Calculated properties

Task: estimate the PBEsol+D3(BJ) result for a two-dimensional (2D) nanosheet of Bi2 Se1 Te2.
Answer: electron band mass 0.09 m_0

Q: What does PBEsol give for Cd1 Ge2 O6 Zn1 (#146) (on the lattice of CdZnHf2O6)?
A: The electron band mass is 0.15 m_0.

Task: estimate the PBEsol result for Ge3Si3N8 (C2) (-2% biaxial strain in the (100) plane).
Answer: electron band mass 0.41 m_0

Q: What does PBE give for Ca1 Li1 P1 (#189)?
A: The electron band mass is 0.35 m_0.

Q: What does vdW-DF-C09 give for Al1 Ba2 O6 Ta1 (#123) (-1% biaxial strain in the (100) plane)?
A: The electron band mass is 0.40 m_0.

Task: estimate the PBEsol result for In1 O3 Sc1 (#156).
Answer: electron band mass 0.35 m_0

Task: estimate the r2SCAN result for Mg1 O3 Si1 (#155).
Answer: electron band mass 0.38 m_0

Q: What does PBEsol give for N1 Nb1 O5 (#129) (remark: doubtful)?
A: The electron band mass is 0.71 m_0.

Task: estimate the PBEsol result for Hf1 O8 Si2 Sn1 (#156) (on the lattice of SnGeSi2O8).
Answer: electron band mass 0.76 m_0

Task: estimate the PBE result for Ni1 O8 Sn1 Ta2 (#12) (remark: doubtful).
Answer: electron band mass 3.73 m_0

Q: What does r²SCAN+D3(BJ) give for sulvanite-type Cu3TaSe4?
A: The electron band mass is 1.04 m_0.

Task: estimate the LAK result for Ca4PdO6 (R-3c) (-2.4% biaxial strain in the (0001) plane).
Answer: electron band mass 1.74 m_0